{"formula": "3C-SiC", "case": "Cr substituting for Si, q = +1, 1 unpaired spin, defect density 1e20 cm⁻³, without phonon-carrier scattering", "xc": "r2SCAN + T-matrix and Boltzmann transport", "remark": "this method missed its lab check on dopants that give free carriers; the defect's scattering is probably a little low; leaves out scattering by the defect's spin or reorientation; may not be converged in the phonon mesh", "lattice contribution to the thermal conductivity at 200 K [W/mK]": 442, "lattice contribution to the thermal conductivity at 400 K [W/mK]": 211, "lattice contribution to the thermal conductivity at 600 K [W/mK]": 144}